1. Cu on Ru's site in amorphous Ru70Ta30, mean over sites: PBEsol on r2SCAN geometries (remark: not checked against measurements; a learned potential made the glass; sites were chosen for an easy hop of the host's atom) dopant–vacancy pair binding energy, adjacent Ru vacancy, positive if attractive 0.09 eV, barrier to jump into a neighbouring Ru vacancy 0.27 eV
2. Ag on Ru's site in amorphous Ru50Ta50, mean over sites: DFT-r2SCAN (remark: not checked against measurements; a learned potential made the glass; only 1 site gave a value; sites were chosen for an easy hop of the host's atom) dopant–vacancy pair binding energy, adjacent Ru vacancy, positive if attractive 0.17 eV, barrier to jump into a neighbouring Ru vacancy 0.70 eV
3. Ir on Ru's site in amorphous Ru50Ti50, mean over sites: RPBE on r2SCAN geometries (remark: not checked against measurements; a learned potential made the glass; sites were chosen for an easy hop of the host's atom) dopant–vacancy pair binding energy, adjacent Ru vacancy, positive if attractive 0.14 eV, barrier to jump into a neighbouring Ru vacancy 0.66 eV
4. Mo atom occupying an Ru site in amorphous Ru$_{50}$Zr$_{50}$, mean over sites: DFT-r2SCAN (remark: not checked against measurements; a learned potential made the glass; some hops differ from the host atom's; sites were chosen for an easy hop of the host's atom) dopant–vacancy pair binding energy, adjacent Ru vacancy, positive if attractive -0.16 eV
5. Na on Ru's site in amorphous Ru37Ta37N26, mean over sites: PBEsol on r2SCAN geometries (remark: not checked against measurements; a learned potential made the glass; some hops differ from the host atom's; only 2 sites gave a value; sites were chosen for an easy hop of the host's atom) dopant–vacancy pair binding energy, adjacent Ru vacancy, positive if attractive 0.64 eV
6. Ir on Ru's site in amorphous Ru46W28N26, mean over sites: DFT-r2SCAN (remark: not checked against measurements; a learned potential made the glass; only 2 sites gave a value; sites were chosen for an easy hop of the host's atom) dopant–vacancy pair binding energy, adjacent Ru vacancy, positive if attractive 0.01 eV
7. Al atom occupying an Ru site in amorphous Ru$_{50}$Ta$_{50}$, mean over sites: RPBE on r2SCAN geometries (remark: not checked against measurements; a learned potential made the glass; only 1 site gave a value; sites were chosen for an easy hop of the host's atom) dopant–vacancy pair binding energy, adjacent Ru vacancy, positive if attractive -0.05 eV, barrier to jump into a neighbouring Ru vacancy 0.82 eV
8. Ir atom occupying an Ru site in amorphous Ru$_{70}$Ta$_{30}$, mean over sites: DFT-r2SCAN (remark: not checked against measurements; a learned potential made the glass; sites were chosen for an easy hop of the host's atom) dopant–vacancy pair binding energy, adjacent Ru vacancy, positive if attractive 0.02 eV, barrier to jump into a neighbouring Ru vacancy 0.49 eV
9. Al atom occupying an Ru site in amorphous Ru$_{46}$W$_{28}$N$_{26}$, mean over sites: RPBE on r2SCAN geometries (remark: not checked against measurements; a learned potential made the glass; only 2 sites gave a value; sites were chosen for an easy hop of the host's atom) dopant–vacancy pair binding energy, adjacent Ru vacancy, positive if attractive 0.21 eV
10. Rh on Ru's site in amorphous Ru70Ta30, mean over sites: RPBE on r2SCAN geometries (remark: not checked against measurements; a learned potential made the glass; sites were chosen for an easy hop of the host's atom) dopant–vacancy pair binding energy, adjacent Ru vacancy, positive if attractive 0.06 eV, barrier to jump into a neighbouring Ru vacancy 0.30 eV
11. Rh on Ru's site in amorphous Ru37Ta37N26, mean over sites: RPBE on r2SCAN geometries (remark: not checked against measurements; a learned potential made the glass; only 1 site gave a value; sites were chosen for an easy hop of the host's atom) dopant–vacancy pair binding energy, adjacent Ru vacancy, positive if attractive 0.05 eV, ΔQ relative to Ru self-diffusion (ΔE$_{m}$ − E$_{b}$, vacancy mechanism, E$_{b}$ > 0 for attraction) -0.38 eV
12. Mo on Ru's site in amorphous Ru50Ti50, mean over sites: PBEsol on r2SCAN geometries (remark: not checked against measurements; a learned potential made the glass; sites were chosen for an easy hop of the host's atom) dopant–vacancy pair binding energy, adjacent Ru vacancy, positive if attractive -0.13 eV, barrier to jump into a neighbouring Ru vacancy 0.53 eV